At the rVV10 level, Bi_Ta (next to 3 Se and 3 Te) in TaWSe3Te (space group P3m1, trigonal) (1 of 8 replaced) (remark: doubtful: the cells may differ in a second way, such as a distortion that only some of them made, so their differences needn't come from the stated change) shows a D(E) averaged from about 0.4 eV below to about 0.4 eV above EF of 0.385 states/eV per atom.